Calculated properties

We ran LAK on cubic CsPbBr3 [Pm-3m] (+1.5% biaxial strain in the (001) plane, other dimensions held) (remark: doubtful) and found that its energy difference ΔE with respect to the unstrained lattice is 3.110 meV atom⁻¹.
We ran EAM (force field) on AgAl<sub>3</sub> [C2/m] (-0.8% biaxial strain parallel to (001)) and found that its volume is 17 A^3/atom.